{"compound": "(1 0 0)-oriented HgP2 surface", "space_group": "P4_32_12", "system": "7.9 Å film", "method": "HSE06", "computed smallest direct gap [eV]": 0.163}
{"compound": "ullmannite (nickel antimonide sulfide)", "system": "(0 0 1) slab, 11.7 Å film", "method": "PBEsol", "surface energy [J/m²]": 0.64}
{"compound": "Ti4GeN2", "space_group": "Cmcm", "system": "Zr substituting for Ti (14-fold site), 1 in 24", "method": "r2SCAN+SOC", "density of states within about 0.4 eV of the Fermi level [states/eV per atom]": 0.473}
{"compound": "Ga3Al2P2As3", "space_group": "C2", "system": "substitutional Fe impurity at the Ga site (next to 3 As and 1 P), 1 in 9", "method": "r2SCAN+rVV10", "remark": "doubtful: it includes the strain energy of another functional's geometry", "substitution energy [eV]": 1.70}
{"compound": "FeCoZn", "space_group": "I4mm", "method": "HSE06", "density of states within about 0.2 eV of the Fermi level [states/eV per atom]": 0.223, "spin polarisation near the Fermi level [%]": -6.98, "largest spin moment on one atom [μB]": 3.357}
{"compound": "TaWMo4Al2", "space_group": "R-3m", "system": "(11-20) surface, 4.4 Å film", "method": "PBEsol", "surface energy [J/m²]": 2.43}
{"compound": "Ag2Te3", "space_group": "Immm", "method": "PET-OMAD-S (machine-learned potential)", "remark": "without LO-TO splitting", "highest zone-center phonon [cm⁻¹]": 152}
{"compound": "(1 0 0)-oriented Ga2BiSbO8 surface", "space_group": "Cmmm", "system": "9.7 Å film", "method": "PBEsol+D3(BJ)", "computed band gap [eV]": 0.00}